{"formula": "anatase (TiO2)", "case": "pair made of nitrogen on the oxygen site and nitrogen on the oxygen site, charge -1, spin 1/2, about C1 symmetry, nucleus: Ti with 2 N at 1.87 to 1.96 Å and 4 O at 1.96 to 2.04 Å, 1.96 Å from the atom with the most spin", "xc": "HSE06", "remark": "this charge is never the stable one", "⁴⁷Ti isotropic hyperfine coupling constant [MHz]": 3.12, "A_dip(⁴⁷Ti) (A∥ = A_iso + 2A_dip) [MHz]": -0.37, "⁴⁷Ti QCC [MHz]": 25.7, "EFG asymmetry parameter η": 0.48, "spin-up minus spin-down electron count in the atom's Voronoi cell [electrons]": -0.047, "Ns↑ − Ns↓ in the atom's PAW sphere [electrons]": -0.002}
{"formula": "hafnon (HfSiO4)", "case": "pair made of titanium on the hafnium site and fluorine on the oxygen site, charge -1, spin 1, about Cs symmetry, nucleus: Ti with 7 O at 2.11 to 2.36 Å, part of the defect and with the most spin", "xc": "DD-PBE0 on HSE06 geometries", "remark": "transition-metal guests' couplings missed their lab check; much of the isotropic part may be the PAW potential's error; the orbital term is left out, and may be large", "⁴⁷Ti isotropic hyperfine coupling constant [MHz]": 43.4}
{"formula": "3C-GaP", "case": "titanium on the gallium site, charge -1, spin 1, about Td symmetry, nucleus: Ti with 4 P at 2.45 Å, part of the defect and with the most spin", "xc": "r²SCAN on HSE06 geometries", "remark": "transition-metal guests' couplings missed their lab check; much of the isotropic part may be the PAW potential's error; the orbital term is left out, and may be large; in a test radical the isotropic part was over 25% off the all-electron value", "⁴⁷Ti isotropic hyperfine coupling constant [MHz]": -1.14}
{"formula": "monoclinic HfO2", "sg": "#14", "case": "pair made of a fluorine interstitial and titanium on the hafnium site, charge -2, spin 1/2, about C1 symmetry, nucleus: Ti with 7 O at 1.97 to 2.39 Å, part of the defect and with the most spin", "xc": "PBEsol on HSE06 geometries", "remark": "transition-metal guests' couplings missed their lab check; much of the isotropic part may be the PAW potential's error; the orbital term is left out, and may be large", "⁴⁷Ti isotropic hyperfine coupling constant [MHz]": 30.5}
{"formula": "beta-Ga2O3", "sg": "#12", "case": "pair made of titanium on the gallium site and lithium on the gallium site, charge +1, spin 1, on the Ga site with 4 O at a mean 1.84 Å and the Ga site with 6 O at a mean 2.00 Å, about C1 symmetry, nucleus: Ti with 6 O at 1.75 to 2.21 Å, part of the defect, 4.55 Å from the atom with the most spin", "xc": "HSE06", "remark": "transition-metal guests' couplings missed their lab check", "⁴⁷Ti isotropic hyperfine coupling constant [MHz]": 0.01, "A_dip(⁴⁷Ti) (A∥ = A_iso + 2A_dip) [MHz]": -0.06}
{"formula": "tetragonal SrTiO3", "case": "manganese on the titanium site, charge 0, spin 3/2, about C1 symmetry, nucleus: Ti with 6 O at 1.87 to 2.04 Å, 3.87 Å from the atom with the most spin, mean of 3 alike", "xc": "HSE06", "remark": "hardly checked against measurements for such a metal; some of the distortion may be the host's own; its structure isn't quite that of the measured centre", "⁴⁷Ti isotropic hyperfine coupling constant [MHz]": 0.91, "A_dip(⁴⁷Ti) (A∥ = A_iso + 2A_dip) [MHz]": 0.05}
{"formula": "rock-salt MgO", "case": "pair made of titanium on the magnesium site and boron on the magnesium site, charge 0, spin 3/2, about C1 symmetry, nucleus: Ti with 6 O at 2.08 to 2.26 Å, part of the defect and with the most spin", "xc": "HSE06", "remark": "transition-metal guests' couplings missed their lab check; a state with opposed spins is lower; the ground state is unsure; much of the isotropic part may be the PAW potential's error; the orbital term is left out, and may be large", "⁴⁷Ti isotropic hyperfine coupling constant [MHz]": 26.5}
{"formula": "β-Si3N4", "case": "pair made of titanium on the silicon site and a silicon-on-nitrogen antisite defect, charge +2, spin 3/2, on the N site with 3 Si at a mean 1.74 Å, about Cs symmetry, nucleus: Ti with 5 N at 2.34 to 2.75 Å and 3 Si at 2.56 to 2.66 Å, part of the defect and with the most spin", "xc": "HSE06", "remark": "transition-metal guests' couplings missed their lab check; the ground state is unsure; much of the isotropic part may be the PAW potential's error; the orbital term is left out, and may be large", "⁴⁷Ti isotropic hyperfine coupling constant [MHz]": 18.2}
{"formula": "wurtzite AlN", "case": "pair made of titanium on the aluminum site and oxygen on the nitrogen site, charge 0, spin 1, about Cs symmetry, nucleus: Ti with 3 N at 2.06 to 2.14 Å and 1 O at 2.16 Å, part of the defect and with the most spin", "xc": "r²SCAN on HSE06 geometries", "remark": "transition-metal guests' couplings missed their lab check; much of the isotropic part may be the PAW potential's error; the orbital term is left out, and may be large; in a test radical the isotropic part was over 25% off the all-electron value", "⁴⁷Ti isotropic hyperfine coupling constant [MHz]": 14.4}